Calculated properties

A substitutional vanadium atom in bcc elemental iron (Im-3m) (1 in 32) was studied in r2SCAN+rVV10 (remark: doubtful), where its substitution energy equals -0.6 eV.
A Cd substitutional on Ga (Cd(Ga)) (site 3 of 3) in Ga5InSb6 (P-4m2) (1 in 10) was studied in r2SCAN, where its substitution energy equals 0.7 eV.
Within r2SCAN+D3(BJ), a Si substitutional on Sb (Si(Sb)) in SbAs3Te6 (P2_1/m) (1 in 4) is found to have an a of 11.81 Å, a unit-cell edge length b of 4.050 Å, a lattice parameter c of 13.37 Å, a mean distance between the dopant and its 3 nearest neighbours of 2.658 Å and a change in average atomic volume of -1.346 %.
Within r2SCAN+D3(BJ), an Al substitutional on Mo (Al(Mo)) in MoCs2Br6 (Fm-3m) (1 in 4) is found to have a density of states within about 0.4 eV of the Fermi energy of 0.353 states/eV per atom, a spin polarization near the Fermi level of 76.24 %, a total magnetic moment per cell of 5 Bohr magnetons and a largest local magnetic moment (spin contribution) of 1.408 Bohr magnetons.
Within optB88-vdW, a neutral missing S atom (v(S)) in ZnHg3S4 (P-43m) (32-atom cell, from the pure elements) (remark: doubtful: it includes the strain energy of another functional's geometry) is found to have a formation energy E_f of 1.2 eV.
HfZrCl4Br4 (P2) was studied in LDA (remark: doubtful: it includes the strain energy of another functional's geometry), where its mixing enthalpy with respect to P2/c HfCl2Br2 and P2/c ZrCl2Br2 equals -0.127 meV atom⁻¹.
a (110)-oriented InNiY2 surface (P4/mmm) (4.8 Å film) was studied in HSE06, where its theoretical band gap equals 0.0 eV.
The (10-10) surface of Ti2ZnAl3 (P63/mmc) (4.4 Å film) was studied in BEEF-vdW, where its work function Φ equals 4.3 eV.